r²SCAN+rVV10//rev-vdW-DF2 gives CH₃CC* → CH₂CC* + H* on Hf/N-terminated HfN(100) (remark: not checked against measurements) a reaction energy relative to isolated adsorbed species, without coadsorbate interactions of -0.36 eV.

r2SCAN gives the Ni interstitial (Niᵢ) in Si₂CN₄ (Aea2) (remark: a lower state may be missing) an on-site magnetic moment of Ni in the +2 charge state, integrated over the PAW sphere of 1.53 μ_B, an on-site magnetic moment of Ni in the +1 charge state, integrated over the PAW sphere of 0.93 μ_B, an on-site magnetic moment of Ni in the -1 charge state, integrated over the PAW sphere of 0.26 μ_B and an on-site magnetic moment of Ni in the -3 charge state, integrated over the PAW sphere of 0.02 μ_B.

DD-r²SCAN + one-dimensional multiphonon theory with HSE06 coupling gives the complex formed by Ga-site Sn and a Zn vacancy (SnGa–VZn) in ZnGaInO₄ (P2/m) (no cation disorder, net spin moment per supercell 1 μB in charge state 0 and 0 μB in charge state -1) (remark: one charge is never the lowest (negative U); such values missed their lab check badly, and real capture can be far faster) a direct non-radiative multiphonon capture cross-section for electrons at 300 K, defect initially in charge state 0 of 4.5e-19 cm².

LAK on r²SCAN geometries gives an In atom (bonded to 5 O; 3.77 Å from the defect) at an O vacancy with one H 3.8 Å away (charge -1; as H on metal; the missing O was bonded to 3 Ga; the metals nearest to the vacant site are Ga at 1.4 Å, In at 2.1 Å, Zn at 2.4 Å, Ga at 3.3 Å and Ga at 3.4 Å) in amorphous 1:3:2 indium-gallium-zinc oxide (remark: such values missed their lab check, which had only other elements; a learned potential made the glass; metals trap two of the electrons, and in HSE06 such forms are almost never as stable as charge +1) a nuclear quadrupole interaction constant C_Q(¹¹⁵In) of -297 MHz.

transition-state theory on RPBE with r²SCAN+rVV10's prefactor gives Pb/Nb(110) (single adatom) (remark: the same calculation in r2SCAN+rVV10 missed its lab check on barriers) a per-path rate constant for hopping in the lowest-barrier direction at 25 °C of 2.6e+09 s⁻¹, a per-path rate constant for hopping in the lowest-barrier direction at 100 °C of 8.3e+09 s⁻¹ and a per-path rate constant for hopping in the lowest-barrier direction at 250 °C of 3.1e+10 s⁻¹.

RPBE predicts that a Ga dangling bond back-bonded to three N atoms near the HfO₂/GaN(0001) interface (0.7 Å into the GaN from interface 1, the Ga face, (0001), of GaN against HfO2, total charge 0, reaction: Ga-H + H2O → Ga-OH + H2) (remark: one path at one site in one model; not checked against measurements) has an EIS − [E(neutral passivated site) + E(H₂O, gas)] of 0.71 eV, an energy of the activated complex (ref. charge-neutral passivated site alone and free H₂O) of 1.84 eV and an EFS relative to isolated neutral passivated site + H₂O(g) of 0.74 eV.

HSE06 on r²SCAN geometries predicts that an O atom (bonded to 3 Ga; 1.84 Å from the defect) at an O vacancy holding two H (charge +2; as one H on metal and a hydroxyl; the missing O was bonded to 3 Ga; nearest metals Ga at 1.9 Å, Ga at 2.3 Å, Ga at 2.5 Å, Ga at 2.7 Å and Ga at 2.9 Å) in amorphous Ga₂O₃ (remark: such values missed their lab check; a learned potential made the glass) has an oxygen-17 quadrupolar coupling C_Q of 4.44 MHz.

HSE06-D3(BJ)//r²SCAN+rVV10 predicts that the etch step (*Ge)2(*GeI)GeI + H2O(g) → (*Ge)2GeI(OH) + *GeHI (H2O breaking the Ge-Ge dimer bond) on Ge(100) 2×1 with both atoms of every dimer bearing one I (periodic surface cell, 1.28 nm² in area) (remark: not checked against measurements) has an adsorption energy before reaction (negative if bound) of -0.21 eV and an energy of the product relative to the separated reactants of 1.21 eV.

HSE06 on r²SCAN geometries predicts that a Zn atom (bonded to 5 O at 1.99 to 2.21 Å) in amorphous 3:2:1 indium-gallium-zinc oxide (defect-free, melt-quenched sample 8) (remark: such values missed their lab check; a learned potential made the glass) has a zinc-67 quadrupolar coupling C_Q of 10.7 MHz.

PBE0-D3(BJ)//ωB97X-D3(BJ) gives the gas-phase ligand-exchange reaction ZrH₃Cl + BH₃ → ZrH₄ + BH₂Cl (remark: not checked against measurements) a ΔH_rxn at 298 K of 122.0 kJ mol⁻¹.

PBE0-D3(BJ)//ωB97X-D3(BJ) gives gaseous Ni(CH3C(O)O)Cl (remark: the singlet is spin-contaminated, so the true gap may be twice this) a ΔEST (singlet minus triplet) of 40.0 kJ mol⁻¹.

HSE06 on r²SCAN+rVV10 geometries predicts that antipolar orthorhombic (Pbca) ZrO2 with Ga on 6.25% of the cation sites and compensating vacancies on 1.56% of the O sites (clamped to the polar phase's (001) plane at -2% biaxial strain, in its own lowest orientation, one quasi-random Zr30Ga2O63 cell) (remark: not checked against measurements) has a calculated VBM–CBM gap (counting any defect levels) of 5.18 eV.

rev-vdW-DF2 predicts that a 3-atom Zn cluster on bare GaAs(110) (lowest form found, unreacted with the surface) (remark: the same calculation in r2SCAN+rVV10 missed its lab check; may include a change of the surface itself) has a cluster binding energy per atom vs. separated adatoms on the surface (positive = bound) of 0.01 eV, a binding energy of one atom to the rest of the adsorbed cluster, relative to an isolated adatom (positive if bound) of 0.13 eV, a formation energy per atom relative to the bulk metal of 0.42 eV and an average energy per atom needed to remove all atoms of the cluster from the surface to vacuum as free atoms of 0.69 eV.

r²SCAN+rVV10 predicts that the removal of one surface atom as IrO3(g) on O adsorbed on clean Ir(100), coverage 13.6 nm⁻² (periodic surface cell, 1.18 nm² in area) (remark: not checked against measurements; an upper bound) has a removal energy at the easiest site found, with any ligands taken from the surface of 4.60 eV.

r²SCAN+rVV10 predicts that the reaction GeH3SiH3(g) → GeH2SiH3* + H* (dissociative adsorption; GeH2SiH3 goes to the Si adatom and H to the Si rest atom) at an adatom and the nearest rest atom (bare Si and bare Si) on clean silicon (111) surface with a 2×2 array of adatoms (slab model with a 1.54 nm² lateral cell) has a TS distance between the Ge and Si atoms that become bonded of 3.18 Å, a TS distance between the H and Si atoms that become bonded of 1.82 Å, a d(Ge–H) at the TS (bond cleaved) of 1.75 Å and a lower bound on the size of the imaginary frequency along the reaction coordinate at the TS of 374 cm⁻¹.

r²SCAN+rVV10 on rescaled rev-vdW-DF2 geometries predicts that Sc-doped W(110) (one substitutional Sc in the topmost layer) (remark: the same calculation in rev-vdW-DF2 missed its lab check on pure metals) has a substitution energy E_sub (Sc on the W site, elemental solid reference states) of -1.04 eV and a segregation energy relative to the equivalent site 4.4 Å below the surface (negative if this site is favored) of -1.22 eV.

r2SCAN gives In on Hf's site in HfO2 (Pca21) (net spin 1 μB at charge 0 and 0 μB at charge -1) (remark: the same atoms are lower as another defect; such values missed their lab check) an effective phonon energy ħΩ in charge state 0, along the 0/-1 configuration coordinate of 19 meV, a reorganization energy in charge state -1, from the optimized geometry of charge state 0 of 0.90 eV, a Huang–Rhys factor in charge state -1, starting from the geometry of charge state 0 of 25, an effective phonon energy ħΩ in charge state -1, along the 0/-1 configuration coordinate of 28 meV and a free-to-bound emission linewidth at 0 K (electron capture in charge state 0) of 0.52 eV.

r2SCAN gives RuSi (Pm3̄m) ([211] tensile deformation with full transverse and shear relaxation) (remark: past the first instability in r2SCAN) a lateral strain ε_lat parallel to [011̄] at 7.5% axial extension of -1.9 %, a lateral strain ε_lat parallel to [011̄] at 10% axial extension of -2.6 %, a lateral strain ε_lat parallel to [011̄] at 12.5% axial extension of -3.4 %, a lateral strain ε_lat parallel to [011̄] at 15% axial extension of -4.2 %, a lateral strain ε_lat parallel to [011̄] at 17.5% axial extension of -4.9 % and a lateral strain ε_lat parallel to [011̄] at 20% axial extension of -5.6 %.

r2SCAN predicts that a Zn atom (bonded to 4 O; 2.55 Å from the defect) at an O vacancy (charge +2; the missing O was bonded to 4 Zn; nearest metals Zn at 2.1 Å, Zn at 2.4 Å, Zn at 2.6 Å, Zn at 3.0 Å and Ga at 3.2 Å) in a-Ga-Zn-O (cation ratio Ga:Zn = 1:5) (remark: such values missed their lab check; a learned potential made the glass; includes a lasting rearrangement of the glass; the sign means little, as η is near 1) has a zinc-67 quadrupolar coupling C_Q of 37.4 MHz and an asymmetry parameter η of the electric field gradient tensor of 0.91.

PBEsol predicts that rutile TiO₂ with 1 B_Ti and 1 H_i per 16-f.u. cell (lowest in energy of the configurations sampled, zero-stress P1 structure, undistorted rutile axes a ≤ b, monodomain at 0 K with strain held fixed) (remark: the same calculation in r2SCAN+rVV10 missed its lab check; the rutile cell can't hold a distortion that may lower it; the cell is polar, so this may be a frozen ferroelectric's response; undoped rutile TiO2 comes out much too soft) has a secant permittivity along c between ±1 MV/cm of 200, a field-induced polarisation along c at 1 MV/cm, stiffer sense of 16.68 μC cm⁻², an energy storage density at 1 MV/cm in the stiffer direction along the c axis of 7.56 J/cm³, a field-induced polarization at 1 MV/cm along c (softer field polarity) of 18.58 μC cm⁻² and an ESD at 1 MV/cm (along c, softer polarity) of 8.60 J/cm³.

PBEsol predicts that 1L PbGeTe₂ (SnS-type, Ge/Te upper sublayer, Pb/Te lower sublayer) with a neutral 180° domain wall (started on a row with a lower metal, two walls per 6 cells) (remark: not checked against measurements; the wall may be at a saddle, and functionals differ widely) has a domain wall energy (negative if stripe domains are favored) of 26.38 meV/Å and a maximum polar displacement within a domain as a fraction of the single-domain value of 0.97.

rev-vdW-DF2 predicts that inward diffusion of H at the stepped Rh(211) surface (the most weakly bound atom of an adsorbed layer of 9.9 H atoms/nm² (7 per cell), with the others left on the surface, from its most stable site on the surface to that up to 2.15 Å deep) (remark: not checked against measurements; the saddle leads to a state with another adatom moved) has an overall electronic energy barrier (w/o ZPVE) of 0.79 eV, a ZPE(TS) − ZPE(IS) of 0.04 eV and a kinetic prefactor (300 °C) of 7.8e+12 s⁻¹.

HSE06-D3(BJ)//r²SCAN+rVV10 gives the etch step (*O)SiF3 + ClF3(g) → *OClF2 + SiF4(g) (ClF3 breaking the last Si-O back bond; once the site has reacted with 2 HF) on α-cristobalite SiO2(101) with 4.9 F per nm² (1.63 nm² cell) (remark: r2SCAN+rVV10 missed its lab check on barriers; a higher saddle may lie on the way; a lower path may exist; other bonds change too; the saddle may be that of another motion) an energy barrier from the adsorbed reactants to the transition state of 1.25 eV, a transition-state energy relative to the separated reactants of 0.88 eV, a reverse barrier from the adsorbed products of 1.16 eV and a max(E_later − E_earlier) over all pairs of states on the reaction pathway, desorption included of 1.25 eV.

HSE06 predicts that Zr-site Pb (PbZr) in ZrSiO₄ (I4₁/amd) (remark: a charge may not be stable) has a no-phonon line energy for hole trapping by the defect in charge state -1 of 3.49 eV, an E_rel (h⁺ capture at q = -1) of 1.11 eV, a ⟨ħω⟩ (h⁺ capture, initial q = -1) of 79 meV, a HR factor S, lower limit (h⁺ capture, charge state -1) of 14.2, a ΔEb (classical, nonradiative hole capture, q = -1) of 1.27 eV and an emission peak energy for radiative hole capture in charge state -1 of 2.37 eV.

harmonic transition-state theory on RPBE//rev-vdW-DF2 predicts that the reaction Ti(N(CH3)2)3(Cp)* → Ti(CH3NCH2)(N(CH3)2)2(Cp)* + H* on Si-terminated C54-TiSi2(111) precovered with 2.8 (Cp) per nm² (slab area 1.82 × 10⁻¹⁴ cm² per cell) (remark: may be too fast, as any rise to the separated fragments isn't counted; the reactant is unbound in this method, so this means little) has a log10 of the rate constant of the forward reaction in s⁻¹ at 200 °C of -5.4, a log10 of the rate constant of the forward reaction in s⁻¹ at 300 °C of -2.5 and a log10 of the rate constant of the forward reaction in s⁻¹ at 400 °C of -0.4.

LAK on r²SCAN geometries predicts that an O atom (bonded to 3 In and 1 Zn; 2.66 Å from the defect) at an O vacancy holding one H (charge +1; as H on metal; the missing O was bonded to 3 In and 1 Zn; nearest metals In at 2.1 Å, In at 2.2 Å, Zn at 2.6 Å, In at 2.7 Å and Zn at 2.9 Å) in amorphous 3:1:1 indium-gallium-zinc oxide (remark: such values missed their lab check; a learned potential made the glass) has an oxygen-17 quadrupolar coupling C_Q of -1.02 MHz.

BEEF-vdW on rev-vdW-DF2 geometries predicts that an ordered monolayer of the silanetriol C6H8O3Si (O-H* + R-Si(OH)3 → O-Si(OH)2R* + H2O, R = phenyl) on hydroxyl-covered m-ZrO₂(1̄11) bearing 4.5 bridging OH/nm² (2.25 × 10¹⁴ molecules/cm², 1 per cell) (remark: this kind of calculation missed its lab check; such changes were mostly too negative; the silanes aren't cross-linked; protons moved, so the layer isn't quite the equation's product; includes a rearrangement of the surface) has a work function change upon coating (vacuum level shift, no band bending) of -0.58 eV.

ωB97X-D3(BJ) gives gaseous Cr(CO)4(CNMe)⁻ (doublet, anion of: tetracarbonyl(methyl isocyanide)chromium) a zero-point vibrational energy (ZPVE) of 2.196 eV.

HSE06 predicts that Auᵢ diffusion in zinc-blende GaP (F4̄3m) (path: the lowest for long-range travel, charge -1) (remark: not checked against measurements) has a migration barrier of 1.21 eV.

r²SCAN+rVV10 on rev-vdW-DF2 geometries gives an ordered monolayer of the carboxylic acid C7H5F9O2 (R-COOH → RCOO* + ½ H2, R = 1H,1H,2H,2H-perfluorohexyl) on unmodified cobalt (0001) (remark: this kind of calculation missed its lab check) a molecular areal density of lowest energy per molecule (candidates 2.72, 3.17 and 3.81) of 3.81 molecules/nm².

r²SCAN molecular dynamics predicts that the recoil ejection of H from the surface of MoS₂ monolayer with 1.4 added H atoms/nm² (PKA: outermost H with 1 H–S bond to the surface, E_PKA = 1.239 eV, direction: outward normal, cell: 1.40 nm², temperature: 0 K, one trajectory) has a restoring force F acting on the recoiling H atom at 3.93 fs of 1.40 eV/Å, a restoring force F acting on the recoiling H atom at 10.21 fs of 0.31 eV/Å, a restoring force F acting on the recoiling H atom at 20.59 fs of 0.09 eV/Å and a restoring force F acting on the recoiling H atom at 31.17 fs of 0.05 eV/Å.

HSE06 predicts that Hf-site Co (CoHf) in zircon-type HfSiO₄ (charge +1, spin 3, about C1 symmetry, nucleus: O with 1 Si at 1.72 Å and 1 Hf at 2.41 Å, 2.34 Å from the atom with the most spin) (remark: a lower, rearranged state exists; the ground state is unsure) has an isotropic hyperfine interaction with the oxygen-17 nucleus of -14.0 MHz, a ¹⁷O anisotropic HFCC A_aniso (A∥ = A_iso + 2A_aniso) of -20.5 MHz, a ¹⁷O quadrupole coupling constant of -13.5 MHz, a ηQ of 0.46, a net spin within the atom's Voronoi cell of 0.871 electrons and a PAW-sphere s spin population of the atom of 0.016 electrons.